Computed values

Calculations on the polar dissociation of an isolated HfCl(NH3) molecule to Hf(NH3)⁺ and Cl⁻ by electron impact with r²SCAN-D4//ωB97X-D3(BJ) (remark: not checked against measurements) yield a thermochemical threshold Eth(0 K) of 7.29 eV.
Calculations on the gas-phase dissociative electron attachment e⁻ + Zr(OEt)3 → Zr(OEt)2 + OEt⁻ with PBE0-D3(BJ)//ωB97X-D3(BJ) (remark: not checked against measurements; a ground state's spin is unsure) yield a thermochemical threshold Eth(0 K) of 3.56 eV.
Calculations on the gas-phase DI channel e⁻ + OsOF3 → 2e⁻ + OsOF2⁺ + F with PBE0-D3(BJ)//ωB97X-D3(BJ) (remark: not checked against measurements) yield a thermochemical threshold Eth(0 K) of 13.38 eV.
With B2GP-PLYP-D3(BJ)//ωB97X-D3(BJ), we obtain for the gas-phase dissociative electron attachment e⁻ + AlCpCl2 → AlCpCl + Cl⁻ (remark: not checked against measurements) a thermochemical threshold Eth(0 K) of 1.29 eV.
Calculations on the gas-phase dissociative electron attachment e⁻ + Si(nPr)F2 → Si(nPr)F⁻ + F with CCSD(T)//ωB97X-D3(BJ) (remark: not checked against measurements) yield a thermochemical threshold Eth(0 K) of 4.71 eV.
Calculations on the gas-phase dissociative electron attachment e⁻ + GaH(NH2)2 → GaH(NH2)⁻ + NH2 with ωB97M-V//ωB97X-D3(BJ) (remark: not checked against measurements) yield a thermochemical threshold Eth(0 K) of 2.66 eV.
With r²SCAN-D4//ωB97X-D3(BJ), we obtain for the gas-phase dissociative electron attachment e⁻ + RhCp(CO)(NCMe) → RhCp(NCMe)⁻ + CO (NCMe: acetonitrile) (remark: not checked against measurements) a thermochemical threshold Eth(0 K) of 1.74 eV.
With CCSD(T)//ωB97X-D3(BJ), we obtain for the gas-phase electron-impact dissociative ionization IrI4 + e⁻ → I⁺ + IrI3 + 2e⁻ (remark: not checked against measurements; includes a large, rough spin-orbit shift; a ground state's spin is unsure) a thermochemical threshold Eth(0 K) of 12.05 eV.
Calculations on the gas-phase dissociative electron attachment e⁻ + BHEt2 → BHEt + C2H5⁻ with ωB97M-V//ωB97X-D3(BJ) (remark: not checked against measurements) yield a thermochemical threshold Eth(0 K) of 4.59 eV.
Calculations on the gas-phase dissociative electron attachment e⁻ + Ge(iPr)Cl3 → Ge(iPr)Cl2 + Cl⁻ with r²SCAN-D4//ωB97X-D3(BJ) (remark: not checked against measurements) yield a thermochemical threshold Eth(0 K) of 0.36 eV.
Calculations on the gas-phase dissociative electron attachment e⁻ + GeHFCl2 → GeHCl2⁻ + F with CCSD(T)//ωB97X-D3(BJ) (remark: not checked against measurements) yield a thermochemical threshold Eth(0 K) of 2.35 eV.
With r²SCAN-D4//ωB97X-D3(BJ), we obtain for the gas-phase ion-pair formation e⁻ + Ru(C2H4)(CO)3 → Ru(C2H4)(CO)2⁻ + CO⁺ + e⁻ (remark: not checked against measurements) a thermochemical threshold Eth(0 K) of 14.02 eV.
Calculations on the gas-phase dissociative electron attachment e⁻ + BH2(OSiMe3) → BH2⁻ + OSiMe3 with CCSD(T)//ωB97X-D3(BJ) (remark: not checked against measurements; a ground state's spin is unsure) yield a thermochemical threshold Eth(0 K) of 6.33 eV.
With ωB97M-V//ωB97X-D3(BJ), we obtain for the gas-phase dissociative electron attachment e⁻ + AlCl2(NHMe) → AlCl(NHMe) + Cl⁻ (remark: not checked against measurements) a thermochemical threshold Eth(0 K) of 1.60 eV.
Calculations on the process CrF(g) + e⁻ → Cr⁺(g) + F(g) + 2e⁻ with CCSD(T)//ωB97X-D3(BJ) (remark: not checked against measurements) yield a thermochemical threshold Eth(0 K) of 11.82 eV.
With r²SCAN-D4//ωB97X-D3(BJ), we obtain for the gas-phase ion-pair formation e⁻ + InBr3(OMe2) → InBr3⁻ + Me2O⁺ + e⁻ (remark: not checked against measurements) a thermochemical threshold Eth(0 K) of 7.87 eV.